DFT results

compound  case  functional  remark  result
amorphous In-Ga-Zn oxide (In:Ga:Zn = 1:3:6)  Zn atom (bonded to 4 O; to 5 O without the defect; 3.12 Å from the defect) at an O vacancy holding one H (charge -1; as H on metal; the missing O was bonded to 1 In, 1 Ga and 1 Zn; nearest metals Ga at 2.1 Å, Zn at 2.3 Å, Zn at 3.1 Å, In at 3.4 Å and Zn at 3.5 Å)  LAK on r²SCAN geometries  such values missed their lab check; a learned potential made the glass; it may ionize in a larger cell; metals trap two of the electrons, and in HSE06 such forms are almost never as stable as charge +1  quadrupole coupling C_Q of ⁶⁷Zn 18.6 MHz
amorphous InGaZnO4 of low density (5.24 g/cm³)  Zn atom (bonded to 4 O; 3.87 Å from the defect) at interstitial H (charge -1; as a hydroxyl; nearest metals Zn at 2.4 Å, In at 2.6 Å, In at 3.0 Å, Ga at 3.2 Å and Ga at 3.2 Å)  LAK on r²SCAN geometries  such values missed their lab check; a learned potential made the glass; metals trap two of the electrons, and in HSE06 such forms are almost never as stable as charge +1; includes a lasting rearrangement of the glass; the sign means little, as η is near 1  quadrupole coupling C_Q of ⁶⁷Zn 25.6 MHz
amorphous In-Zn oxide (In:Zn = 1:3)  Zn atom (bonded to 4 O; 2.99 Å from the defect) at an O vacancy (charge +2; the missing O was bonded to 2 In and 2 Zn; nearest metals Zn at 1.8 Å, Zn at 2.4 Å, In at 2.6 Å, Zn at 2.6 Å and In at 2.7 Å)  HSE06 on r²SCAN geometries  such values missed their lab check; a learned potential made the glass  quadrupole coupling C_Q of ⁶⁷Zn 19.0 MHz
amorphous In-Zn oxide (In:Zn = 1:5)  Zn atom (bonded to 5 O; 3.42 Å from the defect) at interstitial H (charge -1; as H on metal; nearest metals Zn at 1.6 Å, In at 2.1 Å, Zn at 2.6 Å, Zn at 3.2 Å and Zn at 3.2 Å)  r2SCAN  such values missed their lab check; a learned potential made the glass; usually not the lowest form at this charge  quadrupole coupling C_Q of ⁶⁷Zn -20.5 MHz; field-gradient asymmetry η 0.73
non-crystalline In–Ga–Zn oxide with [In]:[Ga]:[Zn] = 4:2:3  Zn atom (bonded to 3 O and 1 H; to 4 O without the defect; 1.71 Å from the defect) at an O vacancy holding one H (charge +1; as H on metal; the missing O was bonded to 1 In, 1 Ga and 2 Zn; nearest metals Zn at 1.8 Å, Zn at 2.1 Å, In at 2.5 Å, Ga at 2.9 Å and Zn at 3.4 Å)  LAK on r²SCAN geometries  such values missed their lab check; a learned potential made the glass  quadrupole coupling C_Q of ⁶⁷Zn 28.8 MHz
amorphous In-Ga-Zn oxide (In:Ga:Zn = 2:1:2)  Zn atom (with a share of the trapped electrons; neighbours O at 1.97, 2.02 and 2.19 Å; nearest metal Ga at 2.55 Å; 1.58 Å from the defect) at an O vacancy (charge 0; the missing O was bonded to 1 In, 1 Ga and 1 Zn; nearest metals Ga at 1.5 Å, Zn at 1.6 Å, In at 2.2 Å, Zn at 3.3 Å and Zn at 3.4 Å)  r2SCAN  such values missed their lab check; a learned potential made the glass  quadrupole coupling C_Q of ⁶⁷Zn 19.8 MHz; field-gradient asymmetry η 0.53
amorphous In-Ga-Zn oxide (In:Ga:Zn = 1:1:2)  Zn atom (bonded to 4 O; 3.40 Å from the defect) at an O vacancy (charge +2; the missing O was bonded to 2 In and 1 Ga; nearest metals In at 2.2 Å, Ga at 2.5 Å, In at 2.5 Å, Zn at 3.4 Å and In at 3.9 Å)  LAK on r²SCAN geometries  such values missed their lab check; a learned potential made the glass; includes a lasting rearrangement of the glass  quadrupole coupling C_Q of ⁶⁷Zn 19.9 MHz
amorphous In-Ga-Zn oxide (In:Ga:Zn = 1:1:4)  Zn atom (bonded to 4 O; 2.87 Å from the defect) at interstitial H (charge -1; as H on metal; nearest metals Zn at 1.6 Å, Zn at 1.7 Å, Zn at 2.9 Å, Ga at 3.2 Å and In at 3.5 Å)  HSE06 on r²SCAN geometries  such values missed their lab check; a learned potential made the glass; usually not the lowest form at this charge; includes a lasting rearrangement of the glass  quadrupole coupling C_Q of ⁶⁷Zn -36.4 MHz